{"compound": "Al3Mo/amorphous Al2O3", "method": "r2SCAN", "remark": "a learned potential made the glass", "work function of the separated electrode [eV]": 4.17, "unrelaxed work of adhesion [J m⁻²]": 1.40}
{"compound": "AuPt/amorphous ZrO2", "method": "r2SCAN", "remark": "a learned potential made the glass", "work function of the separated electrode [eV]": 5.25, "unrelaxed work of adhesion [J m⁻²]": 0.971}
{"compound": "BaHf/amorphous HfO2", "method": "r2SCAN", "remark": "a learned potential made the glass", "work function of the separated electrode [eV]": 2.46, "unrelaxed work of adhesion [J m⁻²]": 2.40}
{"compound": "PdPt/amorphous ZrO2", "method": "r2SCAN", "remark": "a learned potential made the glass", "work function of the separated electrode [eV]": 4.97, "unrelaxed work of adhesion [J m⁻²]": 1.31}